Simulation summary

SnMoS<sub>4</sub> (P-6m2, No. 187), under 1.5 GPa / PBE+D3(BJ) (remark: doubtful: the gap is so narrow that the bands may be crossed or inverted) / theoretical electronic band gap 0.1 eV